{"compound": "Y6BiO12", "space_group": "R-3", "system": "-2.4% uniaxial strain along [0001]", "method": "r²SCAN", "lowest zone-centre optic mode frequency (negative when imaginary) [cm-1]": 126.8}
{"compound": "GdSnC", "space_group": "P4/nmm", "system": "with the lattice vectors of GdSnO", "method": "MACE-MPA-0 (machine-learned potential)", "lowest zone-centre optic mode frequency (negative when imaginary) [cm-1]": -76.82}
{"compound": "HfPtPdZn", "space_group": "I-4m2", "method": "r²SCAN", "lowest zone-centre optic mode frequency (negative when imaginary) [cm-1]": 106.4}
{"compound": "Ta3Al5", "space_group": "Pmmm", "method": "PBEsol", "lowest zone-centre optic mode frequency (negative when imaginary) [cm-1]": 106.6, "λ_ep": 0.474, "mean free path of electrons at 300 K [nm]": 5.834}
{"compound": "HfPdPb", "space_group": "F-43m", "method": "r²SCAN", "lowest zone-centre optic mode frequency (negative when imaginary) [cm-1]": 125.9, "direction-averaged lattice contribution to the thermal conductivity at 300 K [W/(m·K)]": 9.675, "κ_l,avg (300 K, no isotope scattering) [W/(m·K)]": 9.741}
{"compound": "FrLuSe2", "space_group": "P6_3/mmc", "method": "r²SCAN", "lowest zone-centre optic mode frequency (negative when imaginary) [cm-1]": 29.27, "⟨ε_∞⟩": 5.305, "static refractive index n(0) averaged over directions": 2.303, "birefringence (n_e − n_o)": -0.107}
{"compound": "Cs5AgCl4", "space_group": "I4/mmm", "system": "-0.8% uniaxial strain parallel to [001]", "method": "HSE06", "lowest zone-centre optic mode frequency (negative when imaginary) [cm-1]": 16.22}
{"compound": "Ag2ZnSiS4", "space_group": "Pc", "system": "-1.5% isotropic strain within the (010) plane", "method": "PBEsol", "lowest zone-centre optic mode frequency (negative when imaginary) [cm-1]": 35.88, "⟨ε_∞⟩": 6.859, "static refractive index n(0) averaged over directions": 2.619}
{"compound": "In4BiSb3", "space_group": "P-43m", "method": "PBEsol", "lowest zone-centre optic mode frequency (negative when imaginary) [cm-1]": 29.38}
{"compound": "Co2RuSi2", "space_group": "I4/mmm", "system": "+1% isotropic strain within the (001) plane", "method": "PBEsol", "lowest zone-centre optic mode frequency (negative when imaginary) [cm-1]": -26.06}
{"compound": "KLi2Bi", "space_group": "R-3m", "method": "PBEsol", "lowest zone-centre optic mode frequency (negative when imaginary) [cm-1]": 63.17, "direction-averaged lattice contribution to the thermal conductivity at 300 K [W/(m·K)]": 1.486, "κ_lat ⊥ c at 300 K [W/(m·K)]": 1.966, "κ_l,avg (300 K, no isotope scattering) [W/(m·K)]": 1.508}
{"compound": "NiPt5Cu4Ga2", "space_group": "C2/m", "system": "under 8 GPa", "method": "MACE-MPA-0 (machine-learned potential)", "lowest zone-centre optic mode frequency (negative when imaginary) [cm-1]": 41.61}
{"compound": "rhombohedral perovskite KNbO3", "system": "-0.75% uniaxial strain parallel to [1-100]", "observed": "unstrained KNbO3 (Amm2): electronic permittivity 4.69, refractive index 2.2 (single crystal, at 633 nm)", "method": "PBEsol", "lowest zone-centre optic mode frequency (negative when imaginary) [cm-1]": 69.89, "⟨ε_∞⟩": 5.541, "static refractive index n(0) averaged over directions": 2.354}
{"compound": "Cs2SnBrI3", "space_group": "Immm", "method": "r²SCAN", "lowest zone-centre optic mode frequency (negative when imaginary) [cm-1]": 20.01}
{"compound": "AlB2P2As", "space_group": "I-4m2", "method": "PET-OMat-S (machine-learned potential)", "lowest zone-centre optic mode frequency (negative when imaginary) [cm-1]": 158.8, "direction-averaged lattice contribution to the thermal conductivity at 300 K [W/(m·K)]": 119.8, "κ_lat ⊥ c at 300 K [W/(m·K)]": 144.0, "κ_l,avg (300 K, no isotope scattering) [W/(m·K)]": 122.0}
{"compound": "ordered La3CuSi0.5Ge0.5Se7", "space_group": "P3", "system": "-1.2% uniaxial strain parallel to [1-100]", "method": "PBEsol", "lowest zone-centre optic mode frequency (negative when imaginary) [cm-1]": 44.18}
{"compound": "chalcopyrite CuGaTe2", "system": "-1.5% uniaxial strain parallel to [110]", "method": "r²SCAN", "lowest zone-centre optic mode frequency (negative when imaginary) [cm-1]": 59.39}
{"compound": "ordered ZnIn0.5Ga1.5O4", "space_group": "R-3m", "method": "SevenNet-0 (machine-learned potential)", "lowest zone-centre optic mode frequency (negative when imaginary) [cm-1]": 89.63}
{"compound": "ScPd2Zn3", "space_group": "P6/mmm", "method": "PBEsol", "remark": "doubtful", "lowest zone-centre optic mode frequency (negative when imaginary) [cm-1]": 28.41}
{"compound": "GaAlBN3", "space_group": "Imm2", "method": "PBEsol", "lowest zone-centre optic mode frequency (negative when imaginary) [cm-1]": 203.0, "⟨ε_∞⟩": 5.193, "static refractive index n(0) averaged over directions": 2.279}
{"compound": "BeHg2Se2Te", "space_group": "Imm2", "method": "r²SCAN", "lowest zone-centre optic mode frequency (negative when imaginary) [cm-1]": 22.59}
{"compound": "HfSiSe4", "space_group": "I4_1/amd", "method": "r²SCAN+D3(BJ)", "lowest zone-centre optic mode frequency (negative when imaginary) [cm-1]": -41.81, "⟨ε_∞⟩": 9.638, "static refractive index n(0) averaged over directions": 3.105}
{"compound": "HgTlAs3O6", "space_group": "R3", "method": "r²SCAN", "lowest zone-centre optic mode frequency (negative when imaginary) [cm-1]": 43.20}
{"compound": "Cu3MoAs2", "space_group": "P-4m2", "method": "HSE06", "lowest zone-centre optic mode frequency (negative when imaginary) [cm-1]": 66.48}
{"compound": "Cd3Hg2Se5", "space_group": "R3m", "system": "on the lattice of Cd3Hg2S5", "method": "Stillinger-Weber (force field)", "lowest zone-centre optic mode frequency (negative when imaginary) [cm-1]": 32.86}
{"compound": "ordered Rb0.5K2.5P", "space_group": "P3m1", "method": "PBEsol", "lowest zone-centre optic mode frequency (negative when imaginary) [cm-1]": 51.05}
{"compound": "PdCuBiO", "space_group": "P4/nmm", "method": "PBEsol", "lowest zone-centre optic mode frequency (negative when imaginary) [cm-1]": 37.29}
{"compound": "Y2ScAlS6", "space_group": "R3", "method": "r²SCAN", "lowest zone-centre optic mode frequency (negative when imaginary) [cm-1]": 102.9, "⟨ε_∞⟩": 6.447, "static refractive index n(0) averaged over directions": 2.539, "birefringence (n_e − n_o)": -0.007}
{"compound": "MgZn2SSe2", "space_group": "P3m1", "method": "PET-OMat-S (machine-learned potential)", "lowest zone-centre optic mode frequency (negative when imaginary) [cm-1]": -58.22}
{"compound": "SrAg2Zn", "space_group": "R3m", "method": "PBEsol", "lowest zone-centre optic mode frequency (negative when imaginary) [cm-1]": 58.53, "phonon contribution to the basal-plane electrical resistivity at 300 K [μΩ·cm]": 10.43, "phonon contribution to the c-axis resistivity at 300 K [μΩ·cm]": 36.27, "λ_ep": 0.414, "mean free path of electrons at 300 K [nm]": 9.809}
{"compound": "HgBe4S5", "space_group": "I-4m2", "system": "-2% uniaxial strain parallel to [110]", "method": "r²SCAN", "lowest zone-centre optic mode frequency (negative when imaginary) [cm-1]": 23.73, "⟨ε_∞⟩": 5.686, "static refractive index n(0) averaged over directions": 2.385}
{"compound": "AlSnS2", "space_group": "R-3m", "method": "PBEsol", "lowest zone-centre optic mode frequency (negative when imaginary) [cm-1]": 14.18}